[PBEsol on HSE06 geometries] tetragonal rutile stannic oxide, Nb on the Sn site paired with Al on the Sn site, charge +1, spin 1/2, about Cs symmetry, nucleus: Sn with 6 O at 2.01 to 2.22 Å, 2.22 Å from the atom with the most spin (remark: the isotropic part lacks core polarization): Fermi contact term of the ¹¹⁹Sn hyperfine interaction = 117 MHz, ¹¹⁹Sn dipolar hyperfine coupling T (A∥ = a_iso + 2T) = 3.22 MHz